Relaxed structures from a DFT study of CdS (P63mc); wurtzite structure, in shear on (0001) along [2-1-10]

They can include metastable forms, forms that only their symmetry keeps from distorting, and reference structures, such as a clean host or a free molecule. Many lattices were held, and may come from another functional.

The crystal (CdS), relaxed in r2SCAN with the lattice free:
{"group": "P6_3mc", "cell": {"a": 4.162, "c": 6.763}, "sites": [["Cd", "2b", "1/3", "2/3", 0], ["S", "2b", "1/3", "2/3", 0.377]]}

The crystal (CdS), relaxed in r2SCAN with its shear strain held at 1.4% and its other strains free:
{"group": "Cc", "cell": {"a": 4.161, "b": 7.209, "c": 6.764, "beta": 90.8}, "sites": [["Cd", "4a", 0.4987, 0.1667, 0.9999], ["S", "4a", 0.0013, 0.3334, 0.1231]]}

The crystal (CdS), relaxed in r2SCAN with its shear strain held at 3.5% and its other strains free:
{"group": "Cc", "cell": {"a": 4.157, "b": 7.212, "c": 6.768, "beta": 92.0}, "sites": [["Cd", "4a", 0.4968, 0.1667, 0.9998], ["S", "4a", 0.0032, 0.3337, 0.1232]]}

The crystal (CdS), relaxed in r2SCAN with its shear strain held at 7% and its other strains free:
{"group": "Cc", "cell": {"a": 4.144, "b": 7.222, "c": 6.782, "beta": 94.0}, "sites": [["Cd", "4a", 0.4934, 0.1673, 0.9993], ["S", "4a", 0.0066, 0.3352, 0.1237]]}

The crystal (CdS), relaxed in r2SCAN with its shear strain held at 10.5% and its other strains free:
{"group": "Cc", "cell": {"a": 4.122, "b": 7.238, "c": 6.803, "beta": 95.99}, "sites": [["Cd", "4a", 0.49, 0.1684, 0.9985], ["S", "4a", 0.01, 0.3376, 0.1245]]}

The crystal (CdS), relaxed in r2SCAN with its shear strain held at 14% and its other strains free:
{"group": "Cc", "cell": {"a": 4.093, "b": 7.258, "c": 6.831, "beta": 97.97}, "sites": [["Cd", "4a", 0.0137, 0.3305, 0.5025], ["S", "4a", 0.4863, 0.1594, 0.3745]]}

The crystal (CdS), relaxed in r2SCAN with its shear strain held at 17.5% and its other strains free:
{"group": "Cc", "cell": {"a": 4.058, "b": 7.282, "c": 6.866, "beta": 99.93}, "sites": [["Cd", "4a", 0.4824, 0.1707, 0.996], ["S", "4a", 0.0176, 0.344, 0.127]]}

The crystal (CdS), relaxed in r2SCAN with its shear strain held at 21% and its other strains free:
{"group": "Cc", "cell": {"a": 4.021, "b": 7.306, "c": 6.901, "beta": 101.88}, "sites": [["Cd", "4a", 0.022, 0.3282, 0.5056], ["S", "4a", 0.478, 0.1525, 0.3714]]}

The crystal (CdS), relaxed in r2SCAN with its shear strain held at 24.5% and its other strains free:
{"group": "Cc", "cell": {"a": 3.979, "b": 7.332, "c": 6.938, "beta": 103.82}, "sites": [["Cd", "4a", 0.4732, 0.173, 0.9925], ["S", "4a", 0.0268, 0.3513, 0.1305]]}

The crystal (CdS), relaxed in r2SCAN with its shear strain held at 31.5% and its other strains free:
{"group": "Cc", "cell": {"a": 3.886, "b": 7.381, "c": 6.917, "beta": 104.7}, "sites": [["Cd", "4a", 0.2236, 0.0765, 0.0124], ["S", "4a", 0.1534, 0.3921, 0.8646]]}

The crystal (CdS), relaxed in r2SCAN with its shear strain held at 29.75% and its other strains free:
{"group": "Cc", "cell": {"a": 3.909, "b": 7.37, "c": 6.969, "beta": 105.8}, "sites": [["Cd", "4a", 0.2256, 0.0764, 0.011], ["S", "4a", 0.1514, 0.3935, 0.866]]}

The crystal (CdS), relaxed in r2SCAN with its shear strain held at 28% and its other strains free:
{"group": "Cc", "cell": {"a": 3.933, "b": 7.357, "c": 6.98, "beta": 105.74}, "sites": [["Cd", "4a", 0.4677, 0.1734, 0.9903], ["S", "4a", 0.0323, 0.3548, 0.1327]]}

The crystal (CdS), relaxed in PBEsol with the lattice free:
{"group": "P6_3mc", "cell": {"a": 4.124, "c": 6.712}, "sites": [["Cd", "2b", "1/3", "2/3", 0.0003], ["S", "2b", "1/3", "2/3", 0.3767]]}

The crystal (CdS), relaxed in PBEsol with its shear strain held at 1.4% and its other strains free:
{"group": "Cc", "cell": {"a": 4.124, "b": 7.144, "c": 6.712, "beta": 90.8}, "sites": [["Cd", "4a", 0.0013, 0.3333, 0.5002], ["S", "4a", 0.4987, 0.1666, 0.3768]]}

The crystal (CdS), relaxed in PBEsol with its shear strain held at 3.5% and its other strains free:
{"group": "Cc", "cell": {"a": 4.12, "b": 7.147, "c": 6.715, "beta": 92.0}, "sites": [["Cd", "4a", 0.4968, 0.1667, 0.9997], ["S", "4a", 0.0032, 0.3337, 0.1233]]}

The crystal (CdS), relaxed in PBEsol with its shear strain held at 7% and its other strains free:
{"group": "Cc", "cell": {"a": 4.108, "b": 7.158, "c": 6.727, "beta": 94.01}, "sites": [["Cd", "4a", 0.4935, 0.1672, 0.9992], ["S", "4a", 0.0065, 0.3351, 0.1238]]}

The crystal (CdS), relaxed in PBEsol with its shear strain held at 10.5% and its other strains free:
{"group": "Cc", "cell": {"a": 4.088, "b": 7.174, "c": 6.745, "beta": 96.0}, "sites": [["Cd", "4a", 0.01, 0.3317, 0.5015], ["S", "4a", 0.49, 0.1625, 0.3755]]}

The crystal (CdS), relaxed in PBEsol with its shear strain held at 14% and its other strains free:
{"group": "Cc", "cell": {"a": 4.061, "b": 7.197, "c": 6.769, "beta": 97.98}, "sites": [["Cd", "4a", 0.0136, 0.3304, 0.5024], ["S", "4a", 0.4864, 0.1595, 0.3746]]}

The crystal (CdS), relaxed in PBEsol with its shear strain held at 17.5% and its other strains free:
{"group": "Cc", "cell": {"a": 4.028, "b": 7.223, "c": 6.798, "beta": 99.95}, "sites": [["Cd", "4a", 0.4826, 0.1706, 0.9964], ["S", "4a", 0.0174, 0.3438, 0.1266]]}

The crystal (CdS), relaxed in PBEsol with its shear strain held at 21% and its other strains free:
{"group": "Cc", "cell": {"a": 3.991, "b": 7.25, "c": 6.829, "beta": 101.91}, "sites": [["Cd", "4a", 0.4783, 0.1717, 0.9949], ["S", "4a", 0.0217, 0.3474, 0.1281]]}

The crystal (CdS), relaxed in PBEsol with its shear strain held at 24.5% and its other strains free:
{"group": "Cc", "cell": {"a": 3.948, "b": 7.281, "c": 6.864, "beta": 103.86}, "sites": [["Cd", "4a", 0.4736, 0.1729, 0.9931], ["S", "4a", 0.0264, 0.3513, 0.1299]]}

The crystal (CdS), relaxed in PBEsol with its shear strain held at 31.5% and its other strains free:
{"group": "Cc", "cell": {"a": 3.853, "b": 7.339, "c": 6.833, "beta": 104.74}, "sites": [["Cd", "4a", 0.2232, 0.0767, 0.0117], ["S", "4a", 0.1538, 0.392, 0.8653]]}

The crystal (CdS), relaxed in PBEsol with its shear strain held at 29.75% and its other strains free:
{"group": "Cc", "cell": {"a": 3.878, "b": 7.325, "c": 6.886, "beta": 105.85}, "sites": [["Cd", "4a", 0.2252, 0.0765, 0.0103], ["S", "4a", 0.1518, 0.3935, 0.8667]]}

The crystal (CdS), relaxed in PBEsol with its shear strain held at 28% and its other strains free:
{"group": "Cc", "cell": {"a": 3.903, "b": 7.31, "c": 6.899, "beta": 105.81}, "sites": [["Cd", "4a", 0.468, 0.1734, 0.991], ["S", "4a", 0.032, 0.3548, 0.132]]}

The crystal (CdS), relaxed in RPBE with the lattice free:
{"group": "P6_3mc", "cell": {"a": 4.254, "c": 6.921}, "sites": [["Cd", "2b", "1/3", "2/3", 0.0001], ["S", "2b", "1/3", "2/3", 0.3769]]}

The crystal (CdS), relaxed in RPBE with its shear strain held at 1.4% and its other strains free:
{"group": "Cc", "cell": {"a": 4.254, "b": 7.369, "c": 6.922, "beta": 90.8}, "sites": [["Cd", "4a", 0.0011, 0.3333, 0.5001], ["S", "4a", 0.4989, 0.1666, 0.3769]]}

The crystal (CdS), relaxed in RPBE with its shear strain held at 3.5% and its other strains free:
{"group": "Cc", "cell": {"a": 4.253, "b": 7.37, "c": 6.925, "beta": 92.0}, "sites": [["Cd", "4a", 0.4972, 0.1666, 0.9998], ["S", "4a", 0.0028, 0.3334, 0.1232]]}

The crystal (CdS), relaxed in RPBE with its shear strain held at 7% and its other strains free:
{"group": "Cc", "cell": {"a": 4.24, "b": 7.379, "c": 6.941, "beta": 94.0}, "sites": [["Cd", "4a", 0.0056, 0.3331, 0.5006], ["S", "4a", 0.4944, 0.1654, 0.3764]]}

The crystal (CdS), relaxed in RPBE with its shear strain held at 10.5% and its other strains free:
{"group": "Cc", "cell": {"a": 4.221, "b": 7.392, "c": 6.963, "beta": 95.99}, "sites": [["Cd", "4a", 0.4915, 0.1674, 0.9988], ["S", "4a", 0.0085, 0.3363, 0.1242]]}

The crystal (CdS), relaxed in RPBE with its shear strain held at 14% and its other strains free:
{"group": "Cc", "cell": {"a": 4.196, "b": 7.41, "c": 6.995, "beta": 97.96}, "sites": [["Cd", "4a", 0.4885, 0.1676, 0.998], ["S", "4a", 0.0115, 0.3382, 0.125]]}

The crystal (CdS), relaxed in RPBE with its shear strain held at 17.5% and its other strains free:
{"group": "Cc", "cell": {"a": 4.165, "b": 7.431, "c": 7.033, "beta": 99.92}, "sites": [["Cd", "4a", 0.4853, 0.1682, 0.9969], ["S", "4a", 0.0147, 0.3411, 0.1261]]}

The crystal (CdS), relaxed in RPBE with its shear strain held at 21% and its other strains free:
{"group": "Cc", "cell": {"a": 4.13, "b": 7.455, "c": 7.076, "beta": 101.85}, "sites": [["Cd", "4a", 0.4818, 0.1684, 0.9957], ["S", "4a", 0.0182, 0.3436, 0.1273]]}

The crystal (CdS), relaxed in RPBE with its shear strain held at 24.5% and its other strains free:
{"group": "Cc", "cell": {"a": 4.091, "b": 7.48, "c": 7.124, "beta": 103.77}, "sites": [["Cd", "4a", 0.4781, 0.1683, 0.9943], ["S", "4a", 0.0219, 0.3463, 0.1287]]}

The crystal (CdS), relaxed in RPBE with its shear strain held at 28% and its other strains free:
{"group": "Cc", "cell": {"a": 4.05, "b": 7.505, "c": 7.176, "beta": 105.67}, "sites": [["Cd", "4a", 0.474, 0.1681, 0.9927], ["S", "4a", 0.026, 0.349, 0.1303]]}

The crystal (CdS), relaxed in RPBE with its shear strain held at 35% and its other strains free:
{"group": "Cc", "cell": {"a": 3.956, "b": 7.56, "c": 7.034, "beta": 102.59}, "sites": [["Cd", "4a", 0.2249, 0.0833, 0.0116], ["S", "4a", 0.1521, 0.396, 0.8654]]}

The crystal (CdS), relaxed in RPBE with its shear strain held at 33.25% and its other strains free:
{"group": "Cc", "cell": {"a": 3.981, "b": 7.546, "c": 7.082, "beta": 103.72}, "sites": [["Cd", "4a", 0.2732, 0.0829, 0.9897], ["S", "4a", 0.3498, 0.3973, 0.1333]]}

The crystal (CdS), relaxed in RPBE with its shear strain held at 31.5% and its other strains free:
{"group": "Cc", "cell": {"a": 4.005, "b": 7.533, "c": 7.128, "beta": 104.83}, "sites": [["Cd", "4a", 0.2285, 0.0825, 0.0093], ["S", "4a", 0.1485, 0.3985, 0.8677]]}
